compound & symmetry & system & functional & Co–S nearest-neighbour bond length for charge 0 [Å] & Co dopant offset from the lattice site at q = 0 [Å] & Co–S nearest-neighbour bond length for charge -1 [Å] & Co dopant offset from the lattice site at q = -1 [Å] \\
\hline
ordered GeSe$_{0.75}$S$_{0.25}$ & P$\bar{1}$ & Co$_{\mathrm{Ge}}$, ordered alloy, 2i site coordinated by 1 S and 2 Se, mean distance 2.53 Å & DFT-HSE06 & 2.33 & 0.67 & 2.46 & 0.83 \\